Simulation summary

formula	space group	case	theory	result
AuInGa₂	#123	-	PET-OMat-S (machine-learned potential)	E_form -0.06 eV/atom
PbBrI	#166	under biaxial strain of +2% in the (0001) plane	DFT (LDA)	lowest q = 0 optical phonon frequency ν_opt (minus sign if imaginary) 19.11 cm^-1